Relaxed structures from a DFT study of interstitial H in a stack of amorphous SiO2 between TaN(001) electrodes with 4.0 more O per nm²

They can include metastable forms and reference structures, such as a clean host or a free molecule. Learned potentials proposed many of the starting structures, and made any amorphous part.

A periodic cell (HN65O104Si47Ta65), relaxed in r2SCAN:
282
Lattice="11.2093 0 0 0 11.2093 0 0.1542 0.5646 28.8184" pbc="T T T"
Ta 9.932 7.261 0.05
Ta 7.19 8.928 -0.003
N 0.015 0.718 0.082
N 8.627 2.349 0.067
Ta 10.759 2.906 0.06
N 1.726 3.241 0.078
N 6.008 4.184 0.053
N 3.389 5.938 0.086
N 7.721 6.799 0.102
N 0.902 7.582 0.073
Ta 9.066 0.174 0.224
Ta 2.241 1.042 0.212
N 10.294 5.049 0.172
N 8.172 4.672 1.609
Ta 5.167 8.575 1.826
Ta 2.628 10.254 2.047
N 6.425 2.01 2.108
N 4.035 3.866 2.076
N 1.14 5.294 2.122
N 5.554 6.368 2.122
N 3.041 8.093 2.148
Ta 6.897 10.987 2.069
Ta 4.183 1.643 2.152
N 10.829 2.857 2.204
Ta 1.902 3.254 2.248
Ta 3.271 5.94 2.247
N 7.37 8.832 2.209
Ta 9.5 9.478 2.17
N 4.759 10.723 2.234
N 8.899 0.461 2.349
Ta 11.046 0.591 2.253
Ta 8.574 2.632 2.306
Ta 6.187 4.225 2.272
Ta 10.153 5.016 2.334
Ta 7.766 6.619 2.344
N 9.923 7.255 2.256
Ta 0.962 7.481 2.29
N 0.517 9.696 2.252
N 1.974 1.109 2.374
N 5.172 8.558 3.858
N 4.434 1.489 4.334
Ta 6.494 2.23 4.308
Ta 10.607 2.947 4.285
Ta 3.789 3.641 4.265
Ta 1.21 5.578 4.306
Ta 5.655 6.411 4.299
N 2.565 10.229 4.326
N 6.881 11.124 4.313
N 11.227 0.859 4.43
Ta 8.123 4.61 4.426
N 3.43 5.836 4.436
N 1.027 7.825 4.439
N 9.361 9.23 4.352
Ta 9.078 0.199 4.55
N 1.557 3.402 4.487
N 7.873 6.83 4.511
Ta 10.09 7.144 4.476
Ta 7.151 8.907 4.543
Ta 0.31 9.864 4.496
Ta 2.223 1.268 4.584
N 8.589 2.399 4.578
N 5.877 4.285 4.566
Ta 3.179 8.081 4.582
Ta 4.746 10.516 4.552
N 10.294 5.006 4.705
H 4.589 7.371 5.45
Ta 4.104 1.647 6.536
N 6.325 1.961 6.503
Ta 6.831 10.971 6.542
N 8.857 0.487 6.645
Ta 11.017 0.582 6.618
N 3.838 3.846 6.573
N 8.136 4.737 6.612
Ta 3.236 6.012 6.63
Ta 7.53 6.749 6.617
Ta 0.852 7.517 6.624
Ta 5.221 8.537 6.639
Ta 9.503 9.509 6.575
Ta 2.614 10.366 6.562
N 1.908 1.137 6.744
Ta 1.806 3.238 6.665
N 1.247 5.355 6.73
N 9.832 7.253 6.672
N 2.969 8.225 6.738
N 7.447 8.862 6.702
N 0.515 9.692 6.712
N 4.714 10.745 6.737
N 10.743 2.862 6.792
Ta 5.956 4.206 6.831
Ta 8.472 2.625 6.865
Ta 10.366 5.056 6.931
N 5.473 6.342 7.002
N 4.273 1.65 8.671
Ta 6.518 2.209 8.683
N 5.132 8.555 8.731
N 9.47 9.271 8.731
N 6.809 11.192 8.743
Ta 8.961 0.213 8.812
N 11.145 0.711 8.803
Ta 8.305 4.592 8.803
N 3.363 5.945 8.806
N 7.712 6.797 8.795
Ta 9.975 7.081 8.776
N 2.556 10.273 8.758
Ta 2.163 1.182 8.914
N 1.77 3.326 8.864
Ta 4.025 3.839 8.907
N 0.841 7.557 8.856
Ta 2.865 8.124 8.868
Ta 7.278 9.025 8.873
Ta 0.379 9.831 8.896
Ta 4.799 10.65 8.892
N 8.662 2.402 9.058
Ta 10.737 2.895 9.078
N 6.208 4.263 9.116
Ta 1.174 5.361 9.139
Ta 5.553 6.208 9.121
N 10.299 5.004 9.293
O 3.134 8.351 10.733
O 8.766 11.233 10.676
O 2.431 1.111 10.804
O 4.185 3.657 10.847
O 7.055 8.955 10.762
O 0.188 9.527 10.805
O 4.636 10.879 10.781
O 11.03 2.411 11.014
O 5.134 6.655 10.951
O 1.452 5.483 11.078
O 9.521 7.639 11.388
Si 3.619 0.518 11.729
O 6.723 3.101 11.741
O 9.141 3.805 11.745
Si 4.137 7.644 11.786
Si 5.105 3.119 12.045
Si 10.51 8.899 11.982
O 7.572 5.684 12.112
Si 10.073 2.583 12.293
Si 6.611 9.144 12.311
Si 8.585 11.14 12.256
O 4.513 1.663 12.45
Si 7.77 4.114 12.542
Si 1.998 5.664 12.6
Si 8.489 6.945 12.552
O 5.063 8.735 12.571
O 9.048 1.379 12.747
O 3.127 6.836 12.748
O 9.613 9.993 12.746
O 7.088 10.657 12.716
O 2.899 10.749 12.801
O 7.514 8.079 13.136
O 0.165 8.254 13.176
O 5.237 4.123 13.308
O 2.732 4.385 13.254
O 0.821 5.859 13.688
O 9.487 6.465 13.714
O 10.553 2.99 13.813
O 8.117 3.9 14.13
Si 10.977 6.975 14.102
Si 3.984 4.46 14.266
Si 2.479 10.751 14.332
O 1.007 11.417 14.765
Si 9.379 3.181 14.946
O 4.471 5.757 15.113
O 2.075 9.358 15.158
O 3.659 11.462 15.199
O 3.73 3.255 15.303
O 8.729 1.842 15.627
O 10.931 7.267 15.677
O 6.141 2.229 15.8
Si 1.003 10.318 16.016
O 10.043 3.97 16.22
Si 4.798 2.854 16.442
Si 7.426 1.583 16.54
O 10.816 9.693 16.522
Si 4.832 5.747 16.708
O 8.581 8 16.768
Si 10.208 8.176 16.802
O 7.102 11.212 16.751
Si 3.522 11.48 16.83
O 6.06 6.785 16.993
O 5.257 4.236 17.173
O 1.969 11.03 17.164
O 4.035 1.739 17.336
O 3.39 6.007 17.406
O 4.569 10.424 17.456
Si 10.796 3.662 17.638
O 1.019 4.48 17.677
Si 7.249 7.677 17.688
O 10.945 2.021 17.808
Si 6.122 10.562 17.892
O 7.56 2.262 18.032
O 10.729 7.716 18.237
O 6.633 9.076 18.176
Si 2.285 5.298 18.358
O 9.904 4.148 18.918
O 1.952 1.871 19.005
O 7.75 6.918 19.016
Si 0.47 1.275 19.066
O 1.721 6.559 19.187
O 6.21 11.551 19.174
O 3.108 4.232 19.273
O 0.495 10.883 19.344
Si 7.17 1.627 19.478
Si 0.324 7.266 19.558
Si 2.748 2.836 20.002
O 8.534 1.087 20.17
O 10.681 6.174 20.341
O 11.019 1.804 20.441
O 3.999 1.906 20.394
Si 9.809 4.839 20.388
O 6.388 2.651 20.501
O 0.572 8.537 20.49
Si 7.868 6.788 20.619
O 8.29 5.241 20.823
Si 0.461 10.105 20.79
O 7.698 10.07 21.105
O 1.805 3.238 21.272
O 6.618 7.546 21.426
O 8.945 7.798 21.381
Si 8.805 11.234 21.361
Si 5.18 2.065 21.47
O 10.259 10.539 21.466
Si 0.283 2.79 21.605
O 10.415 3.976 21.604
O 1.712 10.385 21.809
Si 7.696 8.702 21.955
O 5.979 0.874 22.237
O 4.291 2.65 22.735
O 8.531 0.746 22.796
O 0.233 2.004 22.994
Si 2.287 10.256 23.333
Si 7.083 1.063 23.426
O 7.703 9.215 23.479
O 3.519 11.336 23.484
O 2.834 8.805 23.845
Si 3.732 1.69 23.96
O 7.101 2.549 24.081
O 1.004 10.518 24.276
Si 0.751 2.254 24.492
O 6.628 11.28 24.597
O 2.312 1.938 24.651
O 0.805 3.84 24.761
O 3.955 6.633 24.94
O 8.621 7.55 24.935
Si 8.412 9.142 24.938
O 5.738 4.597 24.985
O 5.132 9.049 24.975
O 9.699 10.111 25.049
O 4.765 2.061 25.144
Si 3.724 8.245 25.095
O 10.506 5.766 25.178
Si 6.069 3.026 25.254
O 11.044 1.276 25.427
Si 11.119 10.842 25.401
Si 5.958 10.258 25.636
Si 4.836 5.62 25.867
Si 0.301 4.773 25.951
Si 9.395 6.609 25.952
O 7.378 9.54 26.209
O 3.094 8.518 26.586
O 6.673 2.792 26.746
O 8.439 5.539 26.697
O 5.086 11.068 26.693
O 5.717 6.6 26.818
O 4.003 4.613 26.857
O 1.289 5.703 26.858
O 0.39 10.361 26.855
O 10.832 3.708 26.982
O 10.091 7.641 26.981
N 5.336 8.957 28.357
Ta 8.229 4.905 28.476
Ta 3.252 8.697 28.506
N 2.696 10.73 28.608
Ta 4.915 11.08 28.643
N 4.483 2.105 28.724
Ta 6.569 2.561 28.667
Ta 5.807 6.953 28.708
N 7.057 11.693 28.652
Ta 3.981 4.279 28.755
Ta 1.409 6.002 28.761
N 9.533 9.873 28.766
Ta 0.504 10.286 28.775

A periodic cell (HN65O104Si47Ta65), relaxed in r2SCAN:
282
Lattice="11.2093 0 0 0 11.2093 0 0.1542 0.5646 28.8184" pbc="T T T"
N 6.01 4.177 0.048
N 0.026 0.715 0.087
N 8.63 2.344 0.072
Ta 10.764 2.9 0.059
N 1.729 3.235 0.08
N 3.367 5.927 0.067
N 7.714 6.798 0.086
Ta 9.939 7.247 0.057
N 0.894 7.579 0.07
Ta 9.085 0.172 0.245
Ta 2.243 1.021 0.208
N 10.28 5.037 0.165
N 8.165 4.679 1.611
Ta 5.127 8.573 1.816
Ta 2.652 10.252 2.029
Ta 4.187 1.651 2.147
N 6.44 2.017 2.107
N 4.047 3.862 2.064
N 1.122 5.298 2.105
N 5.516 6.371 2.069
N 3.015 8.071 2.098
Ta 6.898 10.971 2.132
N 10.835 2.857 2.229
Ta 3.275 5.914 2.224
N 9.896 7.256 2.22
N 7.357 8.825 2.207
Ta 9.488 9.487 2.18
N 0.517 9.683 2.212
N 4.766 10.734 2.25
Ta 11.059 0.593 2.27
Ta 8.578 2.639 2.317
Ta 1.909 3.271 2.254
Ta 6.188 4.232 2.277
Ta 10.144 5.009 2.335
Ta 7.748 6.638 2.329
Ta 0.933 7.482 2.306
N 8.904 0.461 2.372
N 1.995 1.117 2.365
N 5.096 8.551 3.848
Ta 5.653 6.427 4.217
N 4.451 1.493 4.334
Ta 6.495 2.234 4.306
Ta 10.648 2.863 4.341
Ta 3.838 3.66 4.267
Ta 1.248 5.57 4.3
N 2.566 10.219 4.325
N 6.924 11.126 4.311
N 0.114 0.795 4.418
Ta 8.158 4.618 4.435
N 3.482 5.873 4.41
Ta 10.039 7.069 4.364
N 9.358 9.195 4.391
Ta 0.294 9.827 4.438
N 1.612 3.381 4.474
N 0.996 7.771 4.501
Ta 7.176 8.881 4.466
Ta 9.14 0.22 4.581
Ta 2.273 1.255 4.575
N 8.606 2.368 4.553
N 5.934 4.325 4.588
N 7.862 6.747 4.631
Ta 3.183 8.064 4.614
Ta 4.788 10.523 4.552
N 10.357 4.942 4.68
H 6.14 7.716 5.421
Ta 4.117 1.657 6.545
N 6.317 1.914 6.481
Ta 6.78 10.939 6.501
Ta 10.994 0.648 6.588
N 3.91 3.863 6.57
N 1.469 5.424 6.644
Ta 3.533 6.093 6.589
N 9.884 7.288 6.626
Ta 9.486 9.503 6.598
N 0.509 9.725 6.645
Ta 2.652 10.294 6.564
N 8.82 0.413 6.709
N 1.928 1.08 6.698
Ta 1.855 3.229 6.656
N 8.286 4.625 6.668
Ta 0.766 7.455 6.672
N 2.888 8.17 6.738
Ta 5.131 8.477 6.658
Ta 8.42 2.54 6.771
N 10.782 2.878 6.776
N 7.394 8.832 6.787
N 4.707 10.728 6.752
Ta 6.031 4.17 6.854
Ta 10.493 5.088 6.913
Ta 7.868 6.668 6.935
N 5.669 6.331 7.02
N 4.332 1.663 8.691
Ta 6.519 2.201 8.666
N 6.81 11.131 8.665
Ta 9.033 0.235 8.826
N 11.18 0.738 8.776
Ta 8.267 4.665 8.847
N 3.437 5.956 8.78
Ta 9.877 7.105 8.848
N 0.887 7.622 8.765
N 5.161 8.546 8.756
N 9.437 9.28 8.822
N 2.499 10.255 8.753
Ta 2.256 1.203 8.853
N 8.705 2.466 8.906
N 1.81 3.33 8.857
Ta 4.043 3.856 8.913
Ta 3.018 8.18 8.889
Ta 7.36 8.995 8.947
Ta 0.268 9.852 8.862
Ta 4.713 10.661 8.908
Ta 1.224 5.391 9.028
Ta 10.82 2.958 9.068
N 6.198 4.262 9.148
Ta 5.634 6.251 9.162
N 7.703 6.82 9.15
N 10.304 5.032 9.256
O 8.652 11.378 10.672
O 2.419 1.136 10.774
O 4.175 3.676 10.845
O 3.129 8.36 10.766
O 6.996 9.065 10.807
O 0.19 9.535 10.788
O 4.609 10.891 10.794
O 11.009 2.465 11.001
O 1.481 5.521 11.014
O 5.151 6.693 10.983
O 9.51 7.657 11.392
Si 3.579 0.546 11.724
O 9.11 3.835 11.739
O 6.705 3.12 11.769
Si 4.137 7.657 11.825
Si 10.501 8.93 11.967
Si 5.084 3.136 12.056
O 7.545 5.713 12.147
Si 10.062 2.631 12.293
Si 8.545 11.205 12.257
O 4.485 1.682 12.45
Si 6.579 9.204 12.365
Si 1.982 5.674 12.542
Si 7.749 4.142 12.561
Si 8.467 6.978 12.563
O 5.037 8.767 12.624
O 9.579 10.04 12.671
O 9.064 1.416 12.774
O 3.127 6.829 12.761
O 7.068 10.713 12.778
O 2.848 10.783 12.793
O 7.503 8.123 13.144
O 2.689 4.394 13.243
O 0.127 8.315 13.196
O 5.2 4.15 13.309
O 0.784 5.89 13.607
O 9.464 6.507 13.727
O 10.549 3.048 13.809
O 8.109 3.929 14.145
Si 10.966 7.001 14.085
Si 3.937 4.48 14.26
Si 2.453 10.762 14.33
O 0.98 11.409 14.79
Si 9.377 3.214 14.952
O 4.423 5.773 15.113
O 2.076 9.359 15.151
O 3.64 11.476 15.186
O 3.705 3.265 15.294
O 8.728 1.873 15.63
O 10.952 7.253 15.668
O 6.131 2.238 15.786
Si 1.006 10.3 16.032
O 10.045 3.995 16.23
Si 4.784 2.863 16.424
Si 7.419 1.604 16.532
O 10.833 9.659 16.557
Si 4.818 5.758 16.698
O 7.113 11.229 16.74
O 8.594 7.973 16.767
Si 10.223 8.139 16.808
Si 3.524 11.481 16.818
O 6.054 6.791 16.969
O 5.246 4.245 17.152
O 1.98 11.015 17.171
O 4.032 1.742 17.324
O 3.391 6.026 17.425
O 4.582 10.425 17.425
Si 10.799 3.677 17.646
O 1.027 4.485 17.686
Si 7.248 7.67 17.673
O 10.939 2.034 17.805
Si 6.131 10.566 17.871
O 7.539 2.277 18.03
O 10.731 7.641 18.236
O 6.649 9.08 18.151
Si 2.295 5.297 18.371
O 9.913 4.161 18.931
O 1.947 1.868 18.995
O 7.721 6.904 19.01
Si 0.462 1.278 19.057
O 1.731 6.538 19.227
O 6.204 11.549 19.16
O 3.129 4.217 19.26
O 0.482 10.885 19.331
Si 7.154 1.63 19.472
Si 0.326 7.242 19.574
Si 2.744 2.83 19.992
O 8.52 1.09 20.161
O 11.013 1.802 20.434
O 3.982 1.888 20.403
Si 9.808 4.836 20.409
O 10.694 6.164 20.389
O 6.369 2.642 20.504
O 0.558 8.54 20.471
Si 7.855 6.787 20.611
O 8.286 5.244 20.827
Si 0.448 10.106 20.776
O 7.679 10.074 21.104
O 1.791 3.256 21.248
O 6.608 7.542 21.426
O 8.932 7.806 21.358
Si 8.792 11.235 21.35
Si 5.164 2.058 21.476
O 10.246 10.538 21.453
Si 0.281 2.784 21.6
O 10.394 3.953 21.623
O 1.698 10.382 21.798
Si 7.684 8.702 21.947
O 5.964 0.872 22.249
O 4.272 2.65 22.738
O 8.524 0.745 22.788
O 0.273 1.977 22.979
Si 2.274 10.251 23.321
Si 7.08 1.058 23.427
O 7.695 9.204 23.474
O 3.495 11.342 23.48
O 2.832 8.801 23.825
Si 3.721 1.689 23.966
O 7.104 2.543 24.084
O 0.991 10.502 24.27
Si 0.751 2.244 24.486
O 6.639 11.271 24.6
O 2.312 1.943 24.686
O 0.776 3.832 24.74
O 3.961 6.629 24.924
O 8.606 7.539 24.934
Si 8.398 9.13 24.936
O 5.74 4.587 24.98
O 5.119 9.058 24.975
O 9.684 10.101 25.044
O 4.769 2.048 25.139
Si 3.717 8.24 25.079
O 10.491 5.758 25.179
Si 6.07 3.018 25.252
O 11.029 1.269 25.409
Si 11.103 10.836 25.386
Si 5.954 10.258 25.641
Si 0.289 4.762 25.941
Si 4.835 5.615 25.855
Si 9.381 6.602 25.955
O 7.368 9.528 26.216
O 3.072 8.504 26.565
O 6.673 2.777 26.747
O 8.431 5.526 26.698
O 5.102 11.077 26.704
O 4.002 4.605 26.843
O 1.282 5.69 26.843
O 5.715 6.592 26.807
O 0.373 10.365 26.847
O 10.839 3.692 26.982
O 10.074 7.637 26.982
N 5.309 8.946 28.351
Ta 8.243 4.896 28.48
Ta 3.233 8.692 28.484
N 2.697 10.716 28.579
N 4.488 2.103 28.722
Ta 6.566 2.576 28.665
Ta 3.975 4.281 28.743
Ta 1.403 5.985 28.747
Ta 5.817 6.941 28.698
Ta 4.928 11.087 28.657
N 7.068 11.691 28.721
Ta 7.316 9.467 28.812
N 9.545 9.866 28.797
Ta 0.52 10.3 28.757

A periodic cell (HN65O104Si47Ta65), relaxed in r2SCAN:
282
Lattice="11.2093 0 0 0 11.2093 0 0.1542 0.5646 28.8184" pbc="T T T"
Ta 10.764 2.895 0.041
Ta 9.877 7.245 0.04
N 0.006 0.709 0.068
N 8.617 2.338 0.074
N 1.713 3.209 0.06
N 6.004 4.165 0.06
N 3.359 5.93 0.079
N 7.702 6.797 0.078
N 0.868 7.57 0.064
Ta 7.155 8.925 0.085
Ta 2.224 0.997 0.197
N 10.27 5.037 0.152
Ta 9.075 0.167 0.252
N 8.167 4.684 1.625
Ta 5.177 8.55 1.967
Ta 2.623 10.224 2.038
N 6.42 1.999 2.112
N 4.034 3.866 2.08
N 1.115 5.277 2.087
N 5.511 6.341 2.097
Ta 6.867 10.939 2.143
Ta 4.164 1.658 2.156
N 10.82 2.858 2.209
Ta 1.89 3.246 2.235
Ta 3.243 5.917 2.227
N 9.916 7.262 2.209
N 3.031 8.071 2.172
Ta 9.506 9.478 2.181
N 0.508 9.668 2.198
Ta 11.054 0.591 2.264
N 1.979 1.094 2.348
Ta 8.566 2.631 2.304
Ta 6.186 4.221 2.284
Ta 10.162 5.018 2.316
Ta 7.748 6.664 2.298
Ta 0.965 7.464 2.269
N 7.387 8.819 2.289
N 4.73 10.724 2.307
N 8.881 0.464 2.369
N 5.109 8.334 4.141
Ta 5.723 6.272 4.237
N 4.46 1.527 4.343
Ta 6.532 2.196 4.291
Ta 10.621 2.921 4.301
Ta 3.782 3.643 4.262
Ta 1.319 5.566 4.27
Ta 9.823 7.024 4.337
N 2.48 10.223 4.272
N 0.06 0.868 4.432
Ta 8.178 4.614 4.423
N 3.553 5.831 4.428
N 0.706 7.725 4.415
N 9.362 9.207 4.361
Ta 0.281 9.888 4.417
N 6.907 11.182 4.368
N 1.578 3.381 4.463
Ta 4.756 10.592 4.463
Ta 9.113 0.204 4.56
Ta 2.245 1.243 4.567
N 8.611 2.395 4.571
N 5.948 4.195 4.578
N 7.733 6.816 4.597
Ta 2.927 7.954 4.554
Ta 7.147 8.982 4.556
N 10.386 4.994 4.682
H 4.05 9.442 5.526
Ta 4.118 1.683 6.548
N 6.34 1.998 6.514
Ta 5.27 8.567 6.533
Ta 2.635 10.371 6.54
Ta 11.014 0.623 6.615
Ta 1.836 3.245 6.64
N 3.863 3.87 6.562
N 8.17 4.646 6.594
Ta 3.295 6.044 6.61
N 9.983 7.249 6.605
Ta 0.997 7.546 6.559
Ta 9.517 9.493 6.567
Ta 6.841 10.951 6.568
N 8.855 0.467 6.667
N 1.933 1.136 6.722
N 1.264 5.387 6.677
N 5.572 6.416 6.68
N 3.069 8.217 6.742
N 7.461 8.814 6.691
N 0.525 9.722 6.654
Ta 8.475 2.595 6.828
N 10.766 2.856 6.781
Ta 5.953 4.231 6.827
N 4.737 10.849 6.829
Ta 10.389 5.028 6.941
Ta 7.845 6.693 6.859
N 4.28 1.681 8.68
Ta 6.505 2.239 8.673
N 5.148 8.541 8.671
N 9.467 9.283 8.747
N 2.569 10.275 8.717
N 6.847 11.215 8.746
Ta 9.039 0.213 8.809
N 11.185 0.736 8.798
N 1.794 3.349 8.838
Ta 8.291 4.626 8.825
N 3.39 5.963 8.769
Ta 9.853 7.132 8.787
N 0.86 7.595 8.757
Ta 2.898 8.095 8.84
Ta 2.175 1.2 8.895
Ta 4.058 3.88 8.896
Ta 7.267 9.025 8.864
Ta 0.364 9.84 8.88
Ta 4.845 10.628 8.924
N 8.698 2.438 8.973
Ta 5.625 6.325 8.983
N 7.708 6.83 9.047
Ta 10.797 2.961 9.068
N 6.209 4.306 9.106
Ta 1.173 5.388 9.088
N 10.289 5.064 9.294
O 3.181 8.359 10.7
O 8.779 11.292 10.668
O 2.422 1.135 10.789
O 4.197 3.723 10.835
O 7.044 9.033 10.759
O 0.209 9.543 10.785
O 4.632 10.915 10.789
O 5.204 6.682 10.85
O 11.028 2.466 11.008
O 1.466 5.5 11.038
O 9.531 7.688 11.385
Si 3.61 0.564 11.727
O 6.72 3.152 11.749
O 9.133 3.857 11.738
Si 4.203 7.626 11.724
Si 5.102 3.176 12.042
Si 10.521 8.943 11.975
O 7.567 5.732 12.139
Si 8.588 11.191 12.248
Si 10.068 2.636 12.285
Si 6.623 9.185 12.311
O 4.501 1.719 12.433
Si 8.503 6.987 12.549
Si 7.768 4.161 12.552
Si 2.026 5.668 12.552
O 5.086 8.728 12.552
O 9.04 1.434 12.738
O 3.207 6.79 12.679
O 9.634 10.055 12.725
O 7.097 10.701 12.723
O 2.897 10.791 12.797
O 7.548 8.136 13.136
O 0.174 8.312 13.175
O 5.225 4.171 13.312
O 2.714 4.38 13.252
O 0.858 5.917 13.64
O 9.515 6.497 13.696
O 10.552 3.032 13.807
O 8.12 3.934 14.137
Si 11.005 7.011 14.077
Si 3.962 4.476 14.271
Si 2.481 10.771 14.329
O 1.011 11.434 14.772
Si 9.381 3.208 14.947
O 4.428 5.769 15.137
O 2.08 9.371 15.143
O 3.665 11.472 15.198
O 3.73 3.255 15.296
O 8.732 1.87 15.632
O 10.959 7.276 15.658
O 6.144 2.239 15.806
Si 1.008 10.323 16.011
O 10.057 3.987 16.222
Si 4.795 2.857 16.439
Si 7.431 1.597 16.546
O 10.82 9.697 16.512
Si 4.824 5.752 16.724
O 7.114 11.223 16.748
O 8.605 7.977 16.771
Si 10.231 8.171 16.789
Si 3.528 11.48 16.829
O 6.07 6.775 16.999
O 5.247 4.237 17.175
O 1.977 11.022 17.165
O 4.035 1.741 17.337
O 4.58 10.424 17.445
O 3.398 6.018 17.454
Si 10.803 3.663 17.64
O 1.028 4.478 17.697
Si 7.264 7.668 17.687
O 10.952 2.02 17.797
Si 6.133 10.561 17.88
O 7.558 2.261 18.048
O 10.783 7.716 18.213
O 6.65 9.075 18.153
Si 2.294 5.288 18.392
O 9.898 4.137 18.916
O 1.952 1.853 19.008
O 7.763 6.928 19.028
Si 0.465 1.269 19.059
O 1.721 6.526 19.25
O 6.214 11.537 19.173
O 3.119 4.207 19.287
O 0.481 10.878 19.347
Si 7.164 1.616 19.49
Si 0.324 7.261 19.562
Si 2.749 2.811 20.01
O 8.523 1.078 20.193
O 10.627 6.193 20.315
O 11.005 1.813 20.423
O 3.991 1.87 20.409
Si 9.793 4.836 20.381
O 6.376 2.625 20.524
O 0.553 8.532 20.498
Si 7.86 6.78 20.632
O 8.271 5.226 20.822
Si 0.449 10.101 20.794
O 7.691 10.052 21.117
O 1.805 3.214 21.279
O 6.595 7.537 21.419
O 8.922 7.778 21.432
Si 8.791 11.221 21.38
Si 5.168 2.035 21.488
O 10.252 10.54 21.48
Si 0.274 2.786 21.595
O 10.426 3.99 21.596
O 1.706 10.375 21.81
Si 7.664 8.689 21.974
O 5.957 0.841 22.262
O 4.277 2.63 22.749
O 8.506 0.72 22.822
O 0.206 1.985 22.976
Si 2.262 10.243 23.34
Si 7.058 1.041 23.452
O 7.641 9.206 23.497
O 3.492 11.323 23.507
O 2.806 8.795 23.867
Si 3.703 1.678 23.974
O 7.067 2.537 24.089
O 0.962 10.5 24.263
Si 0.715 2.238 24.476
O 6.604 11.287 24.649
O 2.276 1.931 24.653
O 0.757 3.827 24.733
O 8.57 7.529 24.936
O 5.728 4.588 25.01
O 3.948 6.635 24.956
O 5.099 9.067 25.001
Si 8.365 9.122 24.95
O 9.657 10.089 25.044
Si 3.704 8.244 25.114
O 4.73 2.05 25.165
O 10.468 5.752 25.171
Si 6.04 3.011 25.265
O 11.002 1.262 25.407
Si 11.075 10.828 25.383
Si 5.938 10.256 25.686
Si 0.271 4.76 25.932
Si 4.82 5.615 25.884
Si 9.358 6.594 25.949
O 7.35 9.519 26.236
O 3.083 8.511 26.613
O 8.414 5.519 26.705
O 6.65 2.758 26.756
O 1.27 5.681 26.833
O 5.693 6.6 26.844
O 0.351 10.354 26.84
O 5.088 11.035 26.781
O 3.985 4.604 26.861
O 10.814 3.689 26.969
O 10.059 7.631 26.968
Ta 8.24 4.895 28.492
Ta 3.189 8.685 28.529
N 5.274 8.937 28.514
N 2.664 10.708 28.582
N 4.47 2.104 28.734
Ta 6.553 2.563 28.67
Ta 1.4 5.967 28.741
Ta 5.808 6.916 28.735
Ta 4.883 11.084 28.734
Ta 3.95 4.27 28.763
N 9.513 9.863 28.782
Ta 0.484 10.294 28.754
N 7.037 11.688 28.757
